DFT results

Within RPBE + transition-state theory with r2SCAN vibrations, a rhodium-site vacancy in rhodium silicide (P213) (remark: the same calculation in r2SCAN missed its lab check on diffusion in compounds) is found to have a log10 of the defect's own diffusion coefficient in cm²/s at 300 °C of -22.6. A native iridium interstitial in Al3 Ir1 (P63/mmc) was studied in RPBE + transition-state theory with r2SCAN vibrations (remark: the same calculation in r2SCAN missed its lab check on diffusion in compounds; a lower path may exist; may depend on the cell's size; may not be converged with the cell's size; the crystal distorts easily, so it may depend on the cell), where its log10 of the defect's own diffusion coefficient in cm²/s at 300 °C (in the basal plane) equals -11.5. the CuAl(100) surface Al vacancy (C2/m, Al/Cu-terminated) (ideally truncated crystal, lowest-energy surface termination, cell angle beta of 125 degrees) was studied in RPBE + transition-state theory with r2SCAN vibrations (remark: the same calculation in r2SCAN missed its lab check on pure metals' adatoms; its lowest form is Al vacancy plus Cu vacancy plus Cu adatom; this ideal face wouldn't be stable in equilibrium), where its log10 of the defect's own diffusion coefficient in cm²/s at 300 °C (across [0-10]) equals -14.2, its log10 of the surface mass-transport diffusivity δD in cm³/s at 100 °C (across [0-10], stoichiometric crystal) equals -37.7, its log10 of the surface mass-transport diffusivity δD in cm³/s at 300 °C (across [0-10], stoichiometric crystal) equals -27.2 and its log10 of the surface mass-transport diffusivity δD in cm³/s at 400 °C (across [0-10], stoichiometric crystal) equals -24.3. Within RPBE + transition-state theory with r2SCAN vibrations, complex of one Si atom on an Sc site and one Sc vacancy in scandium monosilicide (Cmcm) (remark: the same calculation in r2SCAN missed its lab check on diffusion in compounds; its lowest form is 2 × Sc vacancy plus Si interstitial; a lower path may exist) is found to have a log10 of the defect's own diffusion coefficient in cm²/s at 300 °C (along c) of -16.5.